Simulation summary

Crystal & Space group & Case & observed & Functional & Remark & Result \\
\hline
K$_{2}$AcBiTe$_{4}$ & P2/m & - & - & PBEsol & - & theoretical band gap E$_{g}$ 1.3 eV \\
ordered HfTe$_{0.25}$Se$_{0.75}$ & Cc & 50% unlike-species pairs, Cc ordering & - & r2SCAN & - & atomic volume 20 Å³/atom \\
CoRhH6 & R-3 & - & - & optPBE-vdW & - & theoretical smallest valence-to-conduction band gap at the same k-point 0.356 eV \\
CoNi$_{2}$Sn$_{4}$ & R$\bar{3}$m & - & - & vdW-DF2 & doubtful: it includes the strain energy of another functional's geometry & formation energy 0.1 eV atom⁻¹ \\
Mo$_{2}$SnSe$_{6}$ & Cm & (001) plane strained biaxially by -2.4% & - & LDA & - & DOS near E$_{F}$ (about ±0.2 eV) 0.325 states/eV per atom \\
BaY2O2 & I4/mmm & - & - & SevenNet-l3i5 (machine-learned potential) & doubtful: it relaxed to a cell whose proportions differ from the given one's by over 8%; without LO-TO splitting & ω$_{max}$(Γ) 431 cm-1 \\
Ca3NbFe2S9 & P-3m1 & - & - & PBEsol & - & lowest optical-branch frequency at the BZ center (negative for an imaginary mode) -148.3 cm-1 \\
Mo3W3Si2 & R32 & - & - & HSEsol+SOC & - & atomic volume 14 Å³/atom \\
Ti$_{4}$CuAl & P4/mmm & (110) plane strained biaxially by -1.5% & - & vdW-DF3-opt1 & - & theoretical band gap E$_{g}$ 0.0 eV \\
K3Ag2AuAs2 & C2/m & - & - & HSE06 & - & atomic volume 28 Å³/atom \\
RhCu$_{11}$ & C2/m & - & - & optPBE-vdW & - & formation energy 0.0 eV atom⁻¹ \\
MgLuCu2 & P4/mmm & - & - & HSE06 & - & DOS near E$_{F}$ (about ±0.2 eV) 0.432 states/eV per atom; mean Fermi speed 6.365 10⁵ m/s; relative total energy (Fm$\bar{3}$m phase taken as zero) 26.96 meV atom⁻¹ \\
ordered ZrSe$_{1.2}$Te$_{0.8}$ & P$\bar{3}$m1 & +1% (0001) biaxial strain, out-of-plane dimension fixed & - & r2SCAN & - & theoretical band gap E$_{g}$ 0.0 eV \\
Fe$_{2}$Pt$_{2}$PdMn$_{2}$Ni & C2/m & - & - & r2SCAN & - & a-axis length 7.916 angstrom; unit cell dimension b 7.108 angstrom; lattice parameter c 5.594 angstrom; ρ 11.57 g/cc; average nearest-neighbor distance 2.660 angstrom; β (conventional cell) 134.9 degrees \\
gallium antimonate (GaSbO$_{4}$) & C2/m & - & GaSbO4 (tetragonal, P42/mnm): density = 6.54 g/cm³ (powder, experimental density) & r2SCAN & - & ρ 5.681 g/cc; average nearest-neighbor distance 1.903 angstrom; a-axis length 12.42 angstrom; unit cell dimension b 3.869 angstrom; lattice parameter c 6.508 angstrom; β (conventional cell) 107.2 degrees \\
zinc-blende MgSe & F-43m & - & band gap = 4.05 eV (zinc blende, 300 K) & HSE06 & - & theoretical band gap E$_{g}$ 3.6 eV \\